{"formula": "β-SiC", "case": "Ta at the C position, q = +3, Ta displaced from the lattice site on relaxation, similar to a vacancy–interstitial complex", "xc": "r²SCAN + T-matrix", "remark": "not checked against measurements; the defect's scattering is probably a little low; a weak resonance can come from the cell's size", "resonance frequency for phonon scattering [THz]": 3.5}
{"formula": "N on O's site in amorphous In-Zn oxide (In:Zn = 1:3)", "case": "at an O site originally bonded to Zn at 1.98 Å, Zn at 2.03 Å, Zn at 2.04 Å, In at 2.06 Å, Fermi level at the conduction band minimum, against ½N2 and ½O2", "xc": "DFT (r2SCAN)", "remark": "a learned potential made the glass; not checked against measurements, and a related check on crystals missed; one site in one model", "defect formation energy, q = +1 [eV]": 5.07, "defect formation energy, q = -1 [eV]": 4.41}
{"formula": "β-Ga2O3", "sg": "C2/m", "case": "F on O's site next to a vacancy of Ga, charge -1, spin 1/2, on the Ga site with 4 O at a mean 1.84 Å and the O site with 3 Ga at a mean 1.91 Å, about Cs symmetry, nucleus: Ga with 4 O at 1.82 to 1.86 Å, 4.28 Å from the atom with the most spin", "xc": "hybrid DFT (HSE06)", "remark": "the isotropic part lacks core polarization", "gallium-69 hyperfine parameter along the principal axis of weakest coupling [MHz]": -3.21, "middle principal value of A(⁶⁹Ga) by magnitude [MHz]": -4.42, "⁶⁹Ga principal hyperfine coupling constant (largest in magnitude) [MHz]": -4.44}
{"formula": "the reaction CH3NH2* → CH3NH* + H* on Hf/N-terminated HfN(100)", "xc": "rev-vdW-DF2", "remark": "this method missed its lab check; the program warned about an electronic state; the barrier may be too low, as DFT didn't follow the whole path", "barrier height from the adsorbed reactant to the transition state [eV]": 1.07, "E_TS − E(gas-phase reactant) [eV]": -0.14}
{"formula": "substitutional Ag (Ni site) at the (110) twin boundary of NiSi in the MnP structure", "case": "solute coverage of 1.47 nm⁻²", "xc": "DFT (r2SCAN)", "nearest-neighbor Ag-Si distance (shortest) [Å]": 2.44, "nearest-neighbor Ag-Ni distance (shortest) [Å]": 2.66, "net atomic charge of the Ag solute from Bader analysis [e]": -0.34, "additional expansion perpendicular to the boundary plane vs. the clean boundary [Å]": 0.10}
{"formula": "Sc-doped wurtzite GaN with Sc on 25% of cation sites", "case": "(0001)-oriented film at +1% biaxial strain, single Ga36Sc12N48 special quasirandom structure", "xc": "DFT (PBEsol)", "remark": "not checked against measurements", "square of the thickness-mode electromechanical coupling factor k_t [%]": 9.9}
{"formula": "wurtzite GaN", "sg": "P63mc", "case": "B on Ga's site next to a vacancy of Ga, net spin 2 μB at charge +1 and 3 μB at charge 0", "xc": "hybrid DFT (HSE06)", "remark": "the same atoms are lower as another defect; may be a broken-symmetry spin state; the spin is unsure; from an extrapolated curve; such barriers missed their lab check, and real ones can be far lower", "classical hole trapping barrier from configuration-coordinate potential energy curves, defect charge 0 before capture [eV]": 0.02}
{"formula": "gas-phase reaction e + PbBr2 → PbBr + Br⁺ + 2e", "xc": "B2GP-PLYP-D3(BJ)//ωB97X-D3(BJ)", "remark": "not checked against measurements", "thermodynamic energy threshold E_thr at 0 K [eV]": 14.60}
{"formula": "homogeneous gas reaction in which Co(CH2CHCH2)(CO)2 oxidatively adds H2 to afford CoH2(CH2CHCH2)(CO)2", "xc": "PBE0-D3(BJ)//ωB97X-D3(BJ)", "remark": "the same calculation in ωB97M-V missed its lab check on transition metals' reaction enthalpies; a species has a lower, rearranged form", "298 K reaction enthalpy [kJ mol⁻¹]": 29.9}
{"formula": "ceria (CeO2)", "sg": "Fm-3m", "case": "Cr interstitial defect", "xc": "hybrid DFT (HSE06)", "remark": "a lower state may be missing; this method missed its lab check on levels", "zero-phonon line for electron capture in charge state +4 [eV]": 2.15, "d_FC (electron capture, initial charge state +4) [eV]": 1.00, "mean phonon energy of the q → q − 1 electron-capture transition with q = +4 [meV]": 61, "HR factor S, lower limit (e⁻ capture, charge state +4)": 16.5, "classical barrier for electron capture by multiphonon emission at a center of charge +4 [eV]": 0.33, "E_em (radiative e⁻ capture, initial charge +4) [eV]": 1.14}
{"formula": "electron-impact dissociative attachment of TiOCl gas forming TiCl and O⁻", "xc": "PBE0-D3(BJ)//ωB97X-D3(BJ)", "remark": "not checked against measurements", "thermodynamic energy threshold E_thr at 0 K [eV]": 5.37}
{"formula": "ion-pair production in the gas phase (e + SiHBr → SiBr⁺ + H⁻ + e)", "xc": "ωB97M-V//ωB97X-D3(BJ)", "remark": "not checked against measurements", "thermodynamic energy threshold E_thr at 0 K [eV]": 9.46}